At the DFT (PBE) level, silver sodium oxide (Ag3Na5O4) (I4/mmm) shows an E_f of -0.85 eV atom⁻¹. According to r2SCAN meta-GGA, ordered MgGe0.5Si0.5O3 (Cc) has a calculated E_g (direct) of 4.484 eV.